First-principles data

When cubic Mg6ZrS8 (magnesium zirconium sulfide) (space group Fm-3m) is calculated with hybrid DFT (HSE06), the calculated direct band gap is 3.06 eV, the theoretical density is 2.89 g cm⁻³ and the formation energy with respect to competing phases is 17 meV per atom.